First-principles data

1. cubic AlPt₃(211) surface (#221): DFT (r2SCAN) work function φ 5.00 eV
2. D03-ordered CoFe₃(110) surface: DFT (r2SCAN) work function φ 4.88 eV
3. MnIrB2 (Amm2), (110) surface: DFT (r2SCAN) work function φ 4.91 eV
4. trigonal LaO(011̄6) surface (#164): r2SCAN+rVV10 work function φ 2.54 eV
5. orthorhombic Sc₃C₂(115) surface (#70): DFT (r2SCAN) work function φ 2.55 eV
6. orthorhombic PtSi₂(110) surface (#64): DFT (r2SCAN) work function φ 4.84 eV
7. rhombohedral Au₂Mo₂CO₂(0001) surface (#166): DFT (r2SCAN) work function φ 7.31 eV
8. orthorhombic Sn₅Ni₅Zr₂Sc₃(010) surface (#44), NSP calculation: DFT (r2SCAN) work function φ 3.86 eV
9. orthorhombic TiSc₃N₄(201) surface (#65): DFT (r2SCAN) work function φ 2.49 eV
10. monoclinic AlPt₃Fe₂(121) surface (#11): DFT (r2SCAN) work function φ 4.85 eV
11. monoclinic CuH₂S₄(201) surface (#12): r2SCAN+rVV10 work function φ 5.20 eV
12. trigonal Ag₃Pt₁₀Rh₃Ni₂(0001) surface (#164): DFT (r2SCAN) work function φ 4.83 eV
13. monoclinic Ti₈YbO₆(001) surface (#12): DFT (r2SCAN) work function φ 2.46 eV
14. cubic AlPt₂Li(210) surface (#225): DFT (r2SCAN) work function φ 4.11 eV
15. orthorhombic AlRh(101) surface (#62): DFT (r2SCAN) work function φ 4.54 eV
16. alpha-Ga₅Fe₆(201̄) surface: DFT (r2SCAN) work function φ 4.21 eV
17. orthorhombic ScGe₅(001) surface (#63): DFT (r2SCAN) work function φ 4.43 eV
18. tetragonal Ru₅WSc₂B₂(311) surface (#127): DFT (r2SCAN) work function φ 4.27 eV
19. cubic InPd(111) surface (#221): DFT (r2SCAN) work function φ 4.43 eV
20. cubic antiperovskite AuCa₃N(110) surface: DFT (PBEsol) work function φ 2.66 eV
21. hexagonal Ta₂LiB₆(112̄1) surface (#191): DFT (r2SCAN) work function φ 4.66 eV
22. orthorhombic Sn₃Ni₅Li(011) surface (#63), NSP calculation: DFT (r2SCAN) work function φ 4.06 eV
23. tetragonal TlNa₁₄(310) surface (#136): DFT (r2SCAN) work function φ 2.74 eV
24. rhombohedral Nb₂AgSe₄(0001) surface (#166): r2SCAN+rVV10 work function φ 5.54 eV